With r²SCAN shifted to the HSE06 gap, we obtain for monoclinic KGdW an E_onset (direct absorption, α = 1/μm) of 4.75 eV, a theoretical absorption onset energy minus bandgap of 0.08 eV, an E_onset (direct absorption, α = 10/μm) of 5.13 eV, a 589 nm absorption coefficient due to k-conserving transitions of 0.00 per μm and an ideal solar cell efficiency for a 0.5 μm thick absorber with direct absorption only of 0.0 %. Calculations on C22H18N4O2S2 in No. 2 with r²SCAN+rVV10 shifted to the HSE06 gap yield an E_onset (direct absorption, α = 1/μm) of 2.84 eV, a theoretical absorption onset energy minus bandgap of 0.07 eV, an E_onset (direct absorption, α = 10/μm) of 3.78 eV, a 589 nm absorption coefficient due to k-conserving transitions of 0.00 per μm and an ideal solar cell efficiency for a 0.5 μm thick absorber with direct absorption only of 6.3 %.